First-principles data

## bare monoclinic WO3(001), recoil ejection of WO from the surface, kick along the outward normal to the group WO as a whole, which has 5 W-O bonds to the surface and whose W lies 1.65 Å below the highest atom, 1.08 nm² cell at 0 K, one trajectory after a recoil of 13.67 eV, the departing fragment being the kicked atoms with any ligands that hung on them, less any that have broken away
r²SCAN molecular dynamics results
remark: may be off, as the trajectory didn't conserve energy well
F_restore on the departing fragment, t = 179.51 fs: -1.69 eV/Å
F_restore on the departing fragment, t = 218.5 fs: 1.41 eV/Å
F_restore on the departing fragment, t = 260.5 fs: 0.51 eV/Å
F_restore on the departing fragment, t = 311.5 fs: -0.76 eV/Å
F_restore on the departing fragment, t = 356.5 fs: 0.69 eV/Å

## WS2 (6 layers) in stacking configuration AbA→BcB→CaC→AbA→CaC→BcB, sites lettered from the bottom, anions in capitals
HSE06 on r²SCAN+rVV10 geometries results
remark: not checked against measurements
difference in mean electrostatic potential at the atomic sites (layer 2 minus layer 1, counted from the bottom): -41.7 mV
difference in mean electrostatic potential at the atomic sites (layer 3 minus layer 2, counted from the bottom): -49.3 mV
difference in mean electrostatic potential at the atomic sites (layer 4 minus layer 3, counted from the bottom): -49.3 mV
difference in mean electrostatic potential at the atomic sites (layer 5 minus layer 4, counted from the bottom): 48.9 mV
difference in mean electrostatic potential at the atomic sites (layer 6 minus layer 5, counted from the bottom): 41.7 mV

## cubic BN (F-43m) with Ge on 6.25% of the B sites (5.3×10²¹ cm⁻³), periodic array of neutral dopants, at the undoped r2SCAN lattice, no spin-orbit coupling
LAK on r²SCAN geometries results
remark: not checked against measurements
calculated host bandgap before doping: 5.528 eV

## complexation of aqueous Hf(OH)4(H2O)2 by C6H13NO4 to form Hf(C6H10NO4)(OH)(H2O)2 plus 3 H2O, ligand, in any protonation state: bicinate
ωB97M-V/SMD//B3LYP-D4 with no outer waters results
remark: not checked against measurements, and ωB97M-V/SMD's mean absolute error on binding constants is 9.3 log units
base-10 logarithm of the equilibrium constant at 25 °C: 8.7
standard Gibbs free energy change for the reaction at 25 °C: -49.6 kJ mol⁻¹

## amorphous 5:1:6 indium-gallium-zinc oxide, O atom (bonded to 3 In and 1 Zn; 3.18 Å from the defect) at an O vacancy holding one H (charge +1; as H on metal; the missing O was bonded to 3 In; nearest metals In at 2.1 Å, In at 2.3 Å, In at 2.5 Å, Zn at 3.4 Å and In at 3.5 Å)
r²SCAN results
remark: such values missed their lab check; a learned potential made the glass
C_Q(¹⁷O): 3.26 MHz
asymmetry parameter η of the electric field gradient tensor: 0.56

## polar o-HfO2 with 6.25% of the cations replaced by La and 1.56% of the O sites left vacant as compensation, (111) film at -2% biaxial strain, one quasi-random Hf30La2O63 cell, uniform polarization reversal with oxygen crossing the cation planes, through Pbcm
HSE06 on r²SCAN+rVV10 geometries results
calculated VBM–CBM gap (at the transition state): 4.91 eV

## hydroxylated monoclinic ZrO2(001), with 7.5 bridging OH per nm², surface O atom (bonded to 2 Zr, and to Hf of the adsorbate; 0.3 Å below the adsorbate-free surface's top heavy atom) beside the adsorbed product of the step O-Hf(C5H5)(NMe2)2* + H2O → O-Hf(C5H5)(NMe2)(OH)* + HNMe2 (earlier: HfCp(NMe2)3 binds at O-H and loses NMe2 as HNMe2), coverage 0.93 per nm²
r²SCAN+rVV10 results
remark: the product may have lower forms
d_min(O–Zr): 2.02 Å
d_max(O–Zr): 2.11 Å
O–Hf bond length to the adsorbate: 2.26 Å

## gaseous RhCp(C2H4)(CO), name: carbonyl(cyclopentadienyl)(ethylene)rhodium
G0W0@ωB97X-D3(BJ)//ωB97X-D3(BJ) results
remark: not checked against measurements
ionization energy of occupied level 7, counted from the highest, degenerate levels grouped: 10.9 eV
ionization energy of occupied level 8, counted from the highest, degenerate levels grouped: 12.7 eV
ionization energy of occupied level 9, counted from the highest, degenerate levels grouped: 13.4 eV
ionization energy of occupied level 10, counted from the highest, degenerate levels grouped: 13.7 eV
ionization energy of occupied level 11, counted from the highest, degenerate levels grouped: 14.2 eV
ionization energy of occupied level 12, counted from the highest, degenerate levels grouped: 14.5 eV

## reactant complex of the gas-phase ligand exchange WOF4 + Al(N(CH3)2)3 → WO(N(CH3)2)F3 + Al(N(CH3)2)2F, singlet
r²SCAN-D4//ωB97X-D3(BJ) results
remark: not checked against measurements
H(298 K) − ΣH(free reactants, 298 K): -140.6 kJ mol⁻¹

## ZnInGaO4 [R3m], Mn-for-In substitution (Mn_In), ordered model, charge +1, 3 unpaired electrons, no free-carrier scattering, 1e20 defects/cm³
HSE06 (partly with r²SCAN force constants) + T-matrix and Boltzmann transport results
remark: the same calculation in r2SCAN missed its lab check on dopants that give free carriers; leaves out scattering by the defect's spin or reorientation; the change in the bonds probably reaches beyond the atoms calculated; the real, disordered material conducts heat much less well
average mass-only phonon-defect scattering rate at 0.5 THz: 0.0040 ns⁻¹
average mass-only phonon-defect scattering rate at 1 THz: 0.062 ns⁻¹
average mass-only phonon-defect scattering rate at 1.5 THz: 0.32 ns⁻¹
average mass-only phonon-defect scattering rate at 2 THz: 0.77 ns⁻¹
average mass-only phonon-defect scattering rate at 3 THz: 11 ns⁻¹
average mass-only phonon-defect scattering rate at 4 THz: 13 ns⁻¹

## HfSiO4 [I4_1/amd], H–F complex (H_i–F_O), charge -1, spin 1/2, about C1 symmetry, nucleus: Si with 1 H at 1.47 Å, 3 O at 1.65 to 1.67 Å and 1 F at 1.98 Å, 3.59 Å from the atom with the most spin
PBEsol on HSE06 geometries results
remark: this charge is never the stable one
Voronoi spin population of the atom: 0.022 electrons

## aqueous oxidation of the Si-Si bond of SiH(OSiH3)2-SiH3 (a cluster model of silicon's native oxide) by H2O2 with F⁻, 3 further explicit waters, etchant at 1 mol/L, its parts already together, multistep oxidation
ωB97M-V/SMD//B3LYP-D4 results
remark: this method missed its lab check; the change with temperature is unreliable
activation free energy at 80 °C (largest rise from the reactants or any earlier minimum): 84.0 kJ mol⁻¹
log10(k_Eyring/s⁻¹) per bond at 80 °C with 1 mol/L pre-associated etchant: 0.4